Calculated properties

one additional S atom incorporated in an amorphous Ta2N matrix (averaged over cells) was studied in r2SCAN (remark: not checked against measurements; a most stable site has a host atom moved to another place, and a lower one may have been missed; a learned potential made the glass), where its zero-point correction to the solution energy at the most stable site (from triplet S2 gas) equals 0.04 eV.